Calculated properties

compound	system	theory	remark	result
Si0.5Ge0.5(100) 2×1 with a single Cl bonded to each dimer atom	etch step (*Si)2GeCl2 + HCl(g) → (*Si)GeCl3 + *SiH (HCl breaking the Ge-Si back bond; once the site has reacted with 1 Cl2), one Ge at the site coordinated before the step to Cl at 2.14 and 2.24 Å and Si at 2.37 and 2.46 Å, 1.22 nm² simulation cell	transition-state theory on HSE06-D3(BJ)//r²SCAN+rVV10 with a ωB97M-V cluster correction	r2SCAN+rVV10 missed its lab check on barriers; includes the strain of a crowded layer; one random arrangement of the alloy	log10 of the rate per vacant site in s⁻¹ for barrier crossing from the gas phase, 1 Torr and 25 °C -21.6; log10 of the rate per vacant site in s⁻¹ for barrier crossing from the gas phase, 1 Torr and 250 °C -10.8; log10 of the rate per vacant site in s⁻¹ for barrier crossing from the gas phase, 1 Torr and 600 °C -5.0; log10 of the first-order rate constant in s⁻¹ for reaction of the adsorbed reactant at 25 °C -15.4; log10 of the first-order rate constant in s⁻¹ for reaction of the adsorbed reactant at 250 °C -3.7
beta-Si3N4 (0001) surface bearing 6.0 NH2 and 6.0 NH per nm²	etch step (*N)2(*NH)SiF + H2(g) → (*N)2SiHF···*NH2 (H2 adding across the Si-N back bond (to *NH)), 1.50 nm² surface cell	transition-state theory on ωB97M-V//r²SCAN+rVV10 with a CCSD(T) cluster correction	r2SCAN+rVV10 missed its lab check on barriers	log10 of the rate per vacant site in s⁻¹ for barrier crossing from the gas phase, 1 Torr and 25 °C -45.2; log10 of the rate per vacant site in s⁻¹ for barrier crossing from the gas phase, 1 Torr and 250 °C -24.2; log10 of the rate per vacant site in s⁻¹ for barrier crossing from the gas phase, 1 Torr and 600 °C -13.0